Computed values

FeAsTe [P2_1], 57Fe Mössbauer resonance by DFT (r2SCAN) → mean isomer shift against α-iron 0.33 mm/s
Fe3Pd6Pt [P2_1/m], 57Fe Mössbauer resonance by DFT (r2SCAN) → mean isomer shift against α-iron 0.18 mm/s
Nb2Fe2BiSb [Pm], 57Fe Mössbauer resonance by DFT (r2SCAN) → mean isomer shift against α-iron 0.08 mm/s
C15H8Cl2Fe2O7 [P-1], 57Fe Mössbauer resonance by r2SCAN+rVV10 → mean isomer shift against α-iron -0.18 mm/s